DFT results

r2SCAN predicts that BO4V (I41/amd, #141) has a volume per atom of 7.9 Å3/atom.
r²SCAN, quasi-harmonic to first order predicts that Hf2Rh5PtB (Cm) has an average linear CTE at 300 K (r2SCAN) of 8.3 ppm/K, a r²SCAN mean coefficient of linear thermal expansion (CLTE) between 300 and 1000 K of 8.8 ppm/K, a r2SCAN-calculated mean Grüneisen constant at 300 K of 2.14 and an isochoric temperature derivative of pressure at 300 K from r2SCAN of 5.69 MPa/K.
r²SCAN+rVV10 gives NNaSn (P63mc, #186) a compression modulus of 61 GPa.
r²SCAN+rVV10 predicts that CaNa2Te (I4/mmm, #139) has a volume per atom of 36.3 Å3/atom.